DFT results

amorphous Ga-Zn-O with Ga:Zn = 2:1, Ga atom (neighbours O at 1.84, 1.85 and 1.88 Å; H at 1.54 Å; nearest metal Zn at 3.11 Å; 1.54 Å from the defect) at interstitial H (charge -1; as H on metal; nearest metals Ga at 1.5 Å, Ga at 2.6 Å, Ga at 2.8 Å, Ga at 3.1 Å and Zn at 3.1 Å) by r2SCAN ΔSCF (remark: not checked against measurements; a learned potential made the glass; usually not the lowest form at this charge; includes a lasting rearrangement of the glass; without the cell's charged background, about 0.2 eV higher per unit of positive charge) -> core-level Ga 2p binding-energy shift (relative to its element's mean in the defect-free film) -0.34 eV
glassy Ga2O3, Ga atom (neighbours O at 1.84, 1.86 and 1.87 Å; H at 1.52 Å; nearest metal Ga at 3.18 Å; 1.52 Å from the defect) at an O vacancy holding two H (charge 0; as two H on metals; the missing O was bonded to 3 Ga; nearest metals Ga at 1.9 Å, Ga at 2.2 Å, Ga at 2.6 Å, Ga at 2.7 Å and Ga at 2.9 Å) by HSE06 ΔSCF on r2SCAN geometries (remark: not checked against measurements; a learned potential made the glass) -> core-level Ga 2p binding-energy shift (relative to its element's mean in the defect-free film) -0.65 eV